alpha-TeO2 [P41212]; GW (G₀W₀@r²SCAN); calculated bandgap energy: 4.56 eV; vs experiment: optical gap 3.5 eV
Na2HfGeTe4 [P2/m]; hybrid DFT (HSE06); calculated bandgap energy: 0.68 eV